Calculated properties

compound	case	method	H–F distance (bond formed in the reaction) [Å]	Mayer bond order of the new H–F bond made by the reaction
the product complex of the gas-phase silylation MoOF4 + SiH2Cl2 → MoO(SiHCl2)F3 + HF	singlet	ωB97X-D3(BJ)	0.95	0.87